Compound; System; Theory; Remark; Result
Hf0.5Zr0.5O2 (polar orthorhombic, No. 29) doped with Y on 6.25% of cation sites and F on 3.12% of anion sites; unstressed, one Hf15Zr15Y2O62F2 special quasi-random structure, single-domain, long axis labelled 1, positive 3 along the polarization relative to the fluorite parent phase; r²SCAN+rVV10; not checked against measurements; "piezoelectric strain constant d33 -2.4 pm/V; piezoelectric strain constant d31 -2.3 pm/V; piezoelectric strain constant d32 -2.4 pm/V; piezoelectric strain constant d15 -2.6 pm/V; piezoelectric strain constant d24 7.4 pm/V; effective d33,f of a film clamped by its substrate, along c -3.86 pm/V"
wurtzite AlN with 16.7% In and 16.7% Y on the cation sublattice; no applied stress, one SQS realization with cell contents Al32In8Y8N48, uniformly poled (one domain); PBEsol; the same calculation in r2SCAN+rVV10 missed its lab check; "piezoelectric strain constant d33 10.6 pm/V; piezoelectric strain constant d31 -4.7 pm/V; piezoelectric strain constant d15 -5.7 pm/V; effective d33,f of a film clamped by its substrate, along c 6.59 pm/V"
wurtzite AlN with 12.5% Sr and 12.5% Zr on the cation sublattice; no applied stress, one SQS realization with cell contents Al36Sr6Zr6N48, uniformly poled (one domain); r2SCAN; the same calculation in r2SCAN+rVV10 missed its lab check; "piezoelectric strain constant d33 8.0 pm/V; piezoelectric strain constant d31 -3.6 pm/V; piezoelectric strain constant d15 -4.2 pm/V; effective d33,f of a film clamped by its substrate, along c 5.06 pm/V"
wurtzite AlN with Ca on 8.33% of the cation sites and O on 8.33% of the anion sites; no applied stress, one SQS realization with cell contents Al44Ca4N44O4, uniformly poled (one domain); r2SCAN; the same calculation in r2SCAN+rVV10 missed its lab check; "piezoelectric strain constant d33 6.9 pm/V; piezoelectric strain constant d31 -2.8 pm/V; piezoelectric strain constant d15 -3.0 pm/V; effective d33,f of a film clamped by its substrate, along c 5.04 pm/V"
wurtzite-structure GaN with 25% of its cation sites occupied by Er; no applied stress, one SQS realization with cell contents Ga36Er12N48, uniformly poled (one domain); HSE06; the same calculation in r2SCAN+rVV10 missed its lab check; "piezoelectric strain constant d33 9.9 pm/V; piezoelectric strain constant d31 -4.3 pm/V; piezoelectric strain constant d15 -4.0 pm/V; effective d33,f of a film clamped by its substrate, along c 6.05 pm/V"
wurtzite-type Al0.75Sc0.25N substituted with zinc on 18.8% of the cation sites and compensating nitrogen vacancies on 6.25% of the nitrogen sites; no applied stress, one SQS realization with cell contents Al27Sc12Zn9N45, uniformly poled (one domain); r²SCAN+rVV10; this method missed its lab check; "piezoelectric strain constant d33 20.5 pm/V; piezoelectric strain constant d31 -7.2 pm/V; piezoelectric strain constant d15 -2.7 pm/V; effective d33,f of a film clamped by its substrate, along c 11.87 pm/V"
ZrO2 (polar orthorhombic, No. 29) doped with Nb on 12.5% of cation sites and N on 6.25% of anion sites; unstressed, one Zr28Nb4O60N4 special quasi-random structure, single-domain, long axis labelled 1, positive 3 along the polarization relative to the fluorite parent phase; r2SCAN; not checked against measurements; "piezoelectric strain constant d33 -1.1 pm/V; piezoelectric strain constant d31 -5.9 pm/V; piezoelectric strain constant d32 -3.4 pm/V; piezoelectric strain constant d15 -5.5 pm/V; piezoelectric strain constant d24 10.1 pm/V; effective d33,f of a film clamped by its substrate, along c -3.65 pm/V"
wurtzite AlN with 16.7% Ca and 16.7% Ge on the cation sublattice; no applied stress, one SQS realization with cell contents Al32Ca8Ge8N48, uniformly poled (one domain); r2SCAN; the same calculation in r2SCAN+rVV10 missed its lab check; "piezoelectric strain constant d33 5.4 pm/V; piezoelectric strain constant d31 -2.5 pm/V; piezoelectric strain constant d15 -3.9 pm/V; effective d33,f of a film clamped by its substrate, along c 3.72 pm/V"
wurtzite GaN doped with Ge (12.5% of cation sites), charge-compensated by cation vacancies (4.17% of cation sites); no applied stress, one SQS realization with cell contents Ga40Ge6N48, uniformly poled (one domain); PBEsol; the same calculation in r2SCAN+rVV10 missed its lab check; "piezoelectric strain constant d33 2.9 pm/V; piezoelectric strain constant d31 -1.4 pm/V; piezoelectric strain constant d15 -3.4 pm/V; effective d33,f of a film clamped by its substrate, along c 2.23 pm/V"
wurtzite AlN with Y on 25% of the cation sites, with the dopants filling whole columns along c; stress-free, Al36Y12N48 cell, single domain; LDA; the same calculation in r2SCAN+rVV10 missed its lab check; "piezoelectric strain constant d33 11.2 pm/V; piezoelectric strain constant d31 -4.8 pm/V; piezoelectric strain constant d15 -5.3 pm/V; effective d33,f of a film clamped by its substrate, along c 7.33 pm/V"
vacancy-compensated Dy-doped Pca2₁ ZrO2, Dy on 6.25% of cation sites and vacancies on 1.56% of O sites; unstressed, one Zr30Dy2O63 special quasi-random structure, single-domain, long axis labelled 1, positive 3 along the polarization relative to the fluorite parent phase; LDA; not checked against measurements; "piezoelectric strain constant d33 -3.6 pm/V; piezoelectric strain constant d31 0.8 pm/V; piezoelectric strain constant d32 -3.4 pm/V; piezoelectric strain constant d15 -1.0 pm/V; piezoelectric strain constant d24 9.6 pm/V; effective d33,f of a film clamped by its substrate, along c -4.52 pm/V"
wurtzite-type Al0.67Sc0.33N substituted with zinc on 6.25% of the cation sites and compensating nitrogen vacancies on 2.08% of the nitrogen sites; no applied stress, one SQS realization with cell contents Al29Sc16Zn3N47, uniformly poled (one domain); LDA; the same calculation in r2SCAN+rVV10 missed its lab check; "piezoelectric strain constant d33 33.2 pm/V; piezoelectric strain constant d31 -11.8 pm/V; piezoelectric strain constant d15 -3.1 pm/V; effective d33,f of a film clamped by its substrate, along c 15.79 pm/V"
wurtzite AlN with 25% Mg and 25% Ge on the cation sublattice; no applied stress, one SQS realization with cell contents Al24Mg12Ge12N48, uniformly poled (one domain); HSE06; the same calculation in r2SCAN+rVV10 missed its lab check; "piezoelectric strain constant d33 5.3 pm/V; piezoelectric strain constant d31 -2.3 pm/V; piezoelectric strain constant d15 -3.1 pm/V; effective d33,f of a film clamped by its substrate, along c 3.92 pm/V"
vacancy-compensated Ni-doped Pca2₁ HfO2, Ni on 9.38% of cation sites and vacancies on 4.69% of O sites; unstressed, one Hf29Ni3O61 special quasi-random structure, single-domain, long axis labelled 1, positive 3 along the polarization relative to the fluorite parent phase; r²SCAN+rVV10; not checked against measurements; "piezoelectric strain constant d33 -2.1 pm/V; piezoelectric strain constant d31 0.2 pm/V; piezoelectric strain constant d32 -1.7 pm/V; piezoelectric strain constant d15 0.8 pm/V; piezoelectric strain constant d24 12.7 pm/V; effective d33,f of a film clamped by its substrate, along c -2.69 pm/V"
polar orthorhombic (Pca21) HfO2 with Y on 18.8% of the cation sites and compensating vacancies on 4.69% of the O sites; stress-free, one quasi-random Hf26Y6O61 cell, single domain, axis 1 the long one and 3 along the polarization as counted from fluorite; r²SCAN+rVV10; "not checked against measurements; the polar phase is strongly distorted"; "piezoelectric strain constant d33 -0.9 pm/V; piezoelectric strain constant d31 2.2 pm/V; piezoelectric strain constant d32 -0.5 pm/V; piezoelectric strain constant d15 4.5 pm/V; piezoelectric strain constant d24 8.5 pm/V; effective d33,f of a film clamped by its substrate, along c -0.37 pm/V"
wurtzite Al0.75Sc0.25N with Ca on 4.17% of the cation sites and Hf on 4.17% of the cation sites; stress-free, one quasi-random Al32Sc12Hf2Ca2N48 cell, single domain; LDA; the same calculation in r2SCAN+rVV10 missed its lab check; "piezoelectric strain constant d33 24.1 pm/V; piezoelectric strain constant d31 -9.0 pm/V; piezoelectric strain constant d15 -3.3 pm/V; effective d33,f of a film clamped by its substrate, along c 12.33 pm/V"
wurtzite-structure ZnO with 50% of its cation sites occupied by Mg; no applied stress, one SQS realization with cell contents Zn24Mg24O48, uniformly poled (one domain); HSE06; the same calculation in r2SCAN+rVV10 missed its lab check; "piezoelectric strain constant d33 14.3 pm/V; piezoelectric strain constant d31 -6.3 pm/V; piezoelectric strain constant d15 -8.4 pm/V; effective d33,f of a film clamped by its substrate, along c 7.64 pm/V"
polar orthorhombic (Pca21) HfO2 with Nb on 6.25% of the cation sites and N on 3.12% of the anion sites; stress-free, one quasi-random Hf30Nb2O62N2 cell, single domain, axis 1 the long one and 3 along the polarization as counted from fluorite; HSE06; not checked against measurements; "piezoelectric strain constant d33 -1.4 pm/V; piezoelectric strain constant d31 -5.4 pm/V; piezoelectric strain constant d32 -1.9 pm/V; piezoelectric strain constant d15 -4.7 pm/V; piezoelectric strain constant d24 6.4 pm/V; effective d33,f of a film clamped by its substrate, along c -3.24 pm/V"
wurtzite GaN doped with Zr (6.25% of cation sites), charge-compensated by cation vacancies (2.08% of cation sites); no applied stress, one SQS realization with cell contents Ga44Zr3N48, uniformly poled (one domain); r2SCAN; the same calculation in r2SCAN+rVV10 missed its lab check; "piezoelectric strain constant d33 3.4 pm/V; piezoelectric strain constant d31 -1.5 pm/V; piezoelectric strain constant d15 -3.3 pm/V; effective d33,f of a film clamped by its substrate, along c 2.50 pm/V"
Ce-substituted Pca2₁ Hf0.5Zr0.5O2, 12.5% of cation sites; unstressed, one Hf14Zr14Ce4O64 special quasi-random structure, single-domain, long axis labelled 1, positive 3 along the polarization relative to the fluorite parent phase; LDA; not checked against measurements; "piezoelectric strain constant d33 -3.6 pm/V; piezoelectric strain constant d31 -0.3 pm/V; piezoelectric strain constant d32 -2.0 pm/V; piezoelectric strain constant d15 -0.7 pm/V; piezoelectric strain constant d24 9.0 pm/V; effective d33,f of a film clamped by its substrate, along c -4.51 pm/V"
wurtzite AlN with 25% Mg and 25% Si on the cation sublattice; no applied stress, one SQS realization with cell contents Al24Mg12Si12N48, uniformly poled (one domain); r²SCAN+rVV10; this method missed its lab check; "piezoelectric strain constant d33 5.9 pm/V; piezoelectric strain constant d31 -2.4 pm/V; piezoelectric strain constant d15 -2.6 pm/V; effective d33,f of a film clamped by its substrate, along c 4.39 pm/V"
polar orthorhombic (Pca21) HfO2 with Ba on 9.38% of the cation sites and compensating vacancies on 4.69% of the O sites; stress-free, one quasi-random Hf29Ba3O61 cell, single domain, axis 1 the long one and 3 along the polarization as counted from fluorite; r2SCAN; "not checked against measurements; a more distorted form of the stress-free polar phase is lower"; "piezoelectric strain constant d33 -3.4 pm/V; piezoelectric strain constant d31 -5.2 pm/V; piezoelectric strain constant d32 -3.6 pm/V; piezoelectric strain constant d15 -5.2 pm/V; piezoelectric strain constant d24 3.5 pm/V; effective d33,f of a film clamped by its substrate, along c -5.92 pm/V"
vacancy-compensated La-doped Pca2₁ Hf0.75Zr0.25O2, La on 6.25% of cation sites and vacancies on 1.56% of O sites; unstressed, one Hf23Zr7La2O63 special quasi-random structure, single-domain, long axis labelled 1, positive 3 along the polarization relative to the fluorite parent phase; LDA; not checked against measurements; "piezoelectric strain constant d33 -3.2 pm/V; piezoelectric strain constant d31 -1.1 pm/V; piezoelectric strain constant d32 -2.4 pm/V; piezoelectric strain constant d15 -2.0 pm/V; piezoelectric strain constant d24 7.8 pm/V; effective d33,f of a film clamped by its substrate, along c -4.39 pm/V"
vacancy-compensated Yb-doped Pca2₁ ZrO2, Yb on 18.8% of cation sites and vacancies on 4.69% of O sites; unstressed, one Zr26Yb6O61 special quasi-random structure, single-domain, long axis labelled 1, positive 3 along the polarization relative to the fluorite parent phase; r2SCAN; "not checked against measurements; the polar phase is strongly distorted; functionals disagree widely"; "piezoelectric strain constant d33 1.4 pm/V; effective d33,f of a film clamped by its substrate, along c 0.66 pm/V"